{"compound": "CGe5Si6", "space_group": "Pmm2", "system": "Sb incorporated on the Si sublattice (site 2 of 4), site fraction 1/12", "method": "HSEsol", "remark": "doubtful: the step to a band edge, which was taken from another method's bands, may not hold here", "theoretical HOMO-LUMO gap [eV]": 0.000}
{"compound": "GaMgO4Sc", "space_group": "R3m", "system": "Au incorporated on the Mg sublattice, site fraction 1/4", "method": "PBE0", "theoretical HOMO-LUMO gap [eV]": 2.409, "total magnetization of the cell [μB]": 1, "maximum site-projected spin moment [μB]": 0.527}
{"compound": "As2GaIn4P3", "space_group": "Cm", "method": "LDA", "theoretical HOMO-LUMO gap [eV]": 0.000}
{"compound": "ordered In0.5Ga0.5Se", "space_group": "P3m1", "system": "Sn incorporated on the Ga sublattice (site 2 of 4), 25% Sn doping", "method": "PBE+D3(BJ)", "theoretical HOMO-LUMO gap [eV]": 0.000}
{"compound": "ordered RuGe0.25Si0.75", "space_group": "R3", "system": "neutral Ru-on-Ge antisite defect, supercell size: 32 atoms", "method": "PBE", "theoretical HOMO-LUMO gap [eV]": 0.000}
{"compound": "beta-ruthenium tetraphosphide", "system": "neutral P-site vacancy (site 6 of 6), supercell size: 30 atoms", "method": "PBE", "theoretical HOMO-LUMO gap [eV]": 0.000}
{"compound": "calcite lutetium borate", "space_group": "R-3c", "system": "Cl incorporated on the O sublattice, 16.7% Cl doping", "method": "mBJ", "theoretical HOMO-LUMO gap [eV]": 3.490}
{"compound": "Bi2Sb4Se2Te7", "space_group": "P1", "method": "PBEsol+D3(BJ)", "theoretical HOMO-LUMO gap [eV]": 0.120}
{"compound": "ordered Sn0.25Ge0.75", "space_group": "P-3m1", "system": "Sb incorporated on the Ge sublattice (site 2 of 3), site fraction 1/24", "method": "r2SCAN", "theoretical HOMO-LUMO gap [eV]": 0.000}
{"compound": "ordered Si0.5Ge0.5", "space_group": "Cm", "system": "neutral Si-site vacancy (site 2 of 6), supercell size: 36 atoms", "method": "PBE", "theoretical HOMO-LUMO gap [eV]": 0.000}
{"compound": "Al2As2BaSr", "space_group": "Pm", "method": "PBE+D3", "theoretical HOMO-LUMO gap [eV]": 0.000}
{"compound": "rutile-type cobalt fluoride", "system": "neutral Co-site vacancy, supercell size: 24 atoms", "method": "PBE", "theoretical HOMO-LUMO gap [eV]": 0.000}
{"compound": "S2Se2TiZr", "space_group": "P3m1", "system": "Cl incorporated on the Se sublattice (next to 3 Zr), -3% biaxial strain in the (0001) plane, 1/8 doping", "method": "PBE+D3(BJ)", "theoretical HOMO-LUMO gap [eV]": 0.000}
{"compound": "Cd3HgSTe3", "space_group": "Pm", "method": "SCAN", "theoretical HOMO-LUMO gap [eV]": 0.157}
{"compound": "Ga2In2SSe3", "space_group": "P3m1", "system": "Ge incorporated on the Ga sublattice (next to 1 In and 3 Se), biaxially strained by +1% in the ordered crystal's own (0001) plane, 1 out of 8", "method": "r2SCAN+rVV10", "remark": "doubtful: the moment doesn't fit the electron count, so bands are partly filled on this k-mesh", "theoretical HOMO-LUMO gap [eV]": 0.000}
{"compound": "C6Si5Sn", "space_group": "P3m1", "system": "neutral C-site vacancy (site 5 of 6), supercell size: 48 atoms", "method": "BLYP", "theoretical HOMO-LUMO gap [eV]": 0.000}
{"compound": "Ge5Si", "space_group": "R3", "system": "neutral Ge-site vacancy (site 5 of 6), supercell size: 24 atoms", "method": "GFN1-xTB (tight binding)", "theoretical HOMO-LUMO gap [eV]": 0.000}
{"compound": "MoNbO6V2", "space_group": "R3", "system": "Ti incorporated on the Nb sublattice, site fraction 1/4", "method": "PBEsol", "remark": "doubtful", "theoretical HOMO-LUMO gap [eV]": 0.000}
{"compound": "Ga3InSe2Te2", "space_group": "P3m1", "system": "neutral In-on-Ga antisite defect (next to 1 Ga and 3 Te), supercell size: 32 atoms", "method": "LDA", "theoretical HOMO-LUMO gap [eV]": 0.060}
{"compound": "AuCa2N", "space_group": "Cmcm", "system": "Ti incorporated on the Ca sublattice (15-fold site), 6.25% Ti doping", "method": "r2SCAN", "theoretical HOMO-LUMO gap [eV]": 0.000}
{"compound": "ordered Ge2.5Si0.5N4", "space_group": "Pm", "system": "neutral Ge-site vacancy (site 3 of 5), supercell size: 28 atoms", "method": "HSE06", "theoretical HOMO-LUMO gap [eV]": 1.434, "total magnetization of the cell [μB]": 4, "maximum site-projected spin moment [μB]": 0.621}
{"compound": "ordered Sb2Se1.5Te1.5", "space_group": "Pm", "method": "PBE+D3", "theoretical HOMO-LUMO gap [eV]": 0.104}
{"compound": "ordered Sb2Se0.5Te2.5", "space_group": "P1", "system": "neutral native Se interstitial, supercell size: 30 atoms", "method": "r2SCAN+D4", "theoretical HOMO-LUMO gap [eV]": 0.150}
{"compound": "ordered HfS1.6Se0.4", "space_group": "P-3m1", "system": "I incorporated on the Se sublattice, site fraction 1/6", "method": "LDA", "theoretical HOMO-LUMO gap [eV]": 0.000}
{"compound": "ordered CdSe0.5Te0.5", "space_group": "P3m1", "system": "Sb incorporated on the Te sublattice, site fraction 1/9", "method": "PBEsol", "theoretical HOMO-LUMO gap [eV]": 0.000}
{"compound": "AlAs3In2", "space_group": "I-4m2", "system": "neutral In-site vacancy, supercell size: 30 atoms", "method": "PBE+D3(BJ)", "theoretical HOMO-LUMO gap [eV]": 0.000}
{"compound": "Ag2GaInTe4", "space_group": "I-4", "system": "Ti incorporated on the Ga sublattice, site fraction 1/5", "method": "PBE", "theoretical HOMO-LUMO gap [eV]": 0.000}
{"compound": "ordered W0.5Mo0.5Te2", "space_group": "Pmma", "system": "neutral W-site vacancy, supercell size: 24 atoms", "method": "optB88-vdW", "theoretical HOMO-LUMO gap [eV]": 0.000}
{"compound": "AlCu2InSe4", "space_group": "I-4", "system": "neutral native Al interstitial, supercell size: 32 atoms", "method": "PBEsol", "theoretical HOMO-LUMO gap [eV]": 0.000}
{"compound": "Ge4SSe2Te", "space_group": "R3m", "system": "neutral Se-on-Ge antisite defect (site 2 of 4), supercell size: 32 atoms", "method": "PBEsol", "theoretical HOMO-LUMO gap [eV]": 0.036}
{"compound": "ZrSnSe4", "space_group": "P-3m1", "system": "neutral Sn vacancy, 24-atom cell", "method": "PBE", "theoretical HOMO-LUMO gap [eV]": 0.072}
{"compound": "TaNbP4", "space_group": "Cm", "method": "PBE", "theoretical HOMO-LUMO gap [eV]": 0.000}